Computed values

crystal  system  method  remark  result
short-circuited capacitor of tetragonal P4mm PbZr₀.₅Ti₀.₅O₃(001) with TiC(001) electrodes  16 cation planes thick, ending in (Zr,Ti)O2 below and PbO above, ordered alloy, rock-salt TiC strained to fit the film, abrupt single-domain model, polarized toward the top interface  HSE06 band edges on the r2SCAN+rVV10 line-up  this method missed its lab check; the electrode is strained by up to 7.7%; carriers spilled into the film in r2SCAN+rVV10, so barriers and fields reflect a pinned band edge, not the interface  electron injection barrier at the electrode from which the polarization points away 1.24 eV; Schottky barrier for electrons ΦBn (P toward the contact) 0.07 eV; hole injection barrier at the electrode from which the polarization points away 2.31 eV; hole barrier height for polarization directed toward the interface 3.48 eV
Si-N bond breaking in silicon nitride (modeled by the cluster Si(NHSiH₃)F₂-NHSiH₃) by an aqueous etchant of HF plus HCl  3 further explicit waters, etchant at 1 mol/L, its parts already together, associative path  ωB97M-V/SMD//B3LYP-D4  this method missed its lab check; ωB97M-V's Si-N barriers are far below those from measured etch rates  gas-phase electronic component of the free-energy barrier at 25 °C 105.5 kJ/mol; continuum solvation contribution to the Gibbs energy of activation at 25 °C -29.8 kJ/mol; ZPE contribution to ΔG‡ at 25 °C -12.1 kJ/mol; thermal contribution to the activation enthalpy (excluding zero-point energy) at 25 °C 3.5 kJ/mol; contribution of the entropy of activation to ΔG‡ at 25 °C (−TΔS‡) -10.1 kJ/mol